Simulation summary

r2SCAN run on tetragonal InCu₂BSe₄ [I4̄, no. 82], species: Se finished: decomposition energy for Se(s) loss = 0.32 eV per Se atom, first-stage gravimetric selenium release capacity = 7.9 %